DFT results

Heusler Ni₂ZrGa (space group Fm3̄m, No. 225)
functional: LDA
ρ_calc: 8.67 g/cm3
energy above the lowest-energy combination of other phases: 61 meV/atom
Fermi-level density of states: 0.82 per eV per atom

As16 In15 Pd1 (space group I4̄2m, No. 121)
functional: r²SCAN+rVV10
total magnetic moment per atom: 0.0 μ_B/atom

In1 S6 Sc3 (space group R3, No. 146)
functional: G₀W₀@r²SCAN (with r²SCAN's spin-orbit coupling added)
minimum vertical band gap from one-shot GW with spin-orbit coupling: 3.13 eV
theoretical minimum direct gap minus fundamental gap from G0W0 with spin-orbit coupling: 0.40 eV

Co1 Dy1 Mg1 (space group Cmcm, No. 63), (010) surface plane
functional: r2SCAN
electron work function: 3.7 eV

Li2 Mn3 O7 (space group P1̄, No. 2)
functional: HSE06
theoretical lowest direct bandgap: 3.56 eV

As1 S1 Y2 (space group R3̄m, No. 166)
functional: r²SCAN+rVV10
enthalpy of formation: -2.1 eV per atom

Hf2Ti3N5 (space group R-3m)
functional: r2SCAN
ρ_calc: 9.12 g/cm3
energy above the lowest-energy combination of other phases: 39 meV/atom
atomisation energy per atom: 6.97 eV per atom
Fermi-level density of states: 0.38 per eV per atom

Al3 Mn1 (space group P1̄, No. 2)
functional: r2SCAN
shear modulus G: 47 GPa
Young's modulus of elasticity: 119 GPa

SbB3O6 (space group C2)
functional: r2SCAN
bulk modulus K: 59 GPa

Cd1 Dy3 Hg4 (space group R3̄m, No. 166)
functional: r²SCAN+rVV10
bulk modulus K: 77 GPa

Ga2 Ge3 Mg3 (space group Pnma, No. 62), (001) surface plane, same orientation, cut at a different position
functional: r2SCAN
electron work function: 3.8 eV

Mn3 O8 Pb2 (space group C2/m, No. 12)
functional: r²SCAN+U+rVV10
theoretical electronic band gap: 1.3 eV

In2 O6 Sn1 Zn1 (space group Ibca, No. 73), carriers: electrons
functional: HSE06
HSE06 electron effective mass along the lightest direction: 0.24 m₀
maximum eigenvalue of the electron effective mass tensor at the HSE06 level: 0.24 m₀
assured electron DOS mass mde calculated with the HSE06 hybrid functional: 0.24 m₀
HSE06 Fermi surface complexity factor for electrons: 1
assured electron complexity factor (HSE06): 1
min[E_CB2(k) − E_CB1(k)] for k near the CBM (HSE06, up to 5 eV): 3.99 eV

Mg2 Ni1 Sc2 (space group I4/mmm, No. 139), (105) surface plane, spin polarization neglected
functional: r²SCAN+rVV10
specific surface energy: 1.2 J m⁻²

mu-Nb₆Co₇
functional: r2SCAN
mean E_vac for a set of vacancies: 2.04 eV

Cd1 Mg1 Te4 Zn2 (space group I4̄2m, No. 121), (102) surface plane
functional: r²SCAN+rVV10
ionisation energy: 5.6 eV

monoclinic GeAs (space group C2/m, No. 12)
functional: r²SCAN+D4
cell volume per atom: 24 Å³ per atom

Pd5 S1 Tl1 (space group P4/mmm, No. 123)
functional: r2SCAN
total magnetic moment per atom: 0.0 μ_B/atom

In2 S1 Se2 (space group I4₁md, No. 109)
functional: r²SCAN+rVV10
cell volume per atom: 33 Å³ per atom

Ni2 Sn1 Tb2 (space group Immm, No. 71), (001) surface plane, spin polarization neglected
functional: r2SCAN
electron work function: 2.3 eV

La1 Nb3 O9 (space group C2/m, No. 12), carriers: electrons
functional: HSE06
min[E_CB2(k) − E_CB1(k)] for k near the CBM (HSE06, up to 5 eV): 0.04 eV

As8 Co1 In7 S32 (space group I4̄, No. 82)
functional: r²SCAN+rVV10
theoretical electronic band gap: 0.6 eV

Lu1 N8 Ti7 (space group Fm3̄m, No. 225)
functional: r2SCAN
ρ_calc: 6.52 g/cm3
energy above the lowest-energy combination of other phases: 54 meV/atom
atomisation energy per atom: 6.62 eV per atom
Fermi-level density of states: 0.41 per eV per atom

Au1 Os1 Sc2 (space group Fm3̄m, No. 225), (111) surface plane
functional: r²SCAN+rVV10
electron work function: 3.7 eV